DFT results

- CH3-terminated amorphous SiO2 (4.1 Si-CH3 nm⁻²), F atom (bonded to Si of the surface) of reacted atomic F (bonded to the surface, from which CH3 came loose), surface coverage 0.69 nm⁻²: PBEsol ΔSCF on r2SCAN+rVV10 geometries (remark: not checked against measurements; one small patch, and a learned potential made the glass; other products may be lower) ΔBE(F 1s) vs. F bonded to H in HF(g) -2.49 eV